Calculated properties

* Ba2TeSeS2 [Pm]: DFT (LDA) (remark: doubtful: it includes the strain energy of another functional's geometry) E_mix (ref. BaSeS and BaTeS, both Cmcm) 2.910 meV per atom